Computed values

Crystal; Case; Functional; Remark; Result
Si(100)-(2×1) with H-Si-Si-H surface dimers; reaction Si-H* + Sn(NMe2)4 → Si-Sn(NMe2)3* + HNMe2 (ligand exchange on a hydrogen-ended surface), cell cross-section 1.18 nm² parallel to the surface; HSE06-D3(BJ)//r2SCAN+rVV10; not checked against measurements; "transition-state energy relative to the adsorbed state 0.50 eV; E_TS − E(separated reactants) -0.30 eV; barrier for the back reaction of the adsorbed products 1.23 eV; overall reaction barrier, maximum energy rise from any state to a subsequent state, including product desorption 0.50 eV"
OH-terminated amorphous SiO₂ (4.1 OH nm⁻²); reaction Mo(C6H6)2 → Mo(C6H6)* + C6H6, cell footprint 1.45 nm²; optB88-vdW//r2SCAN+rVV10; "r2SCAN+rVV10 missed its lab check on barriers; a lower path may exist; one patch of a glass that a learned potential made; the products lie above the transition state; the slab has a lower form"; ΔE‡ (from the adsorbed state) 1.63 eV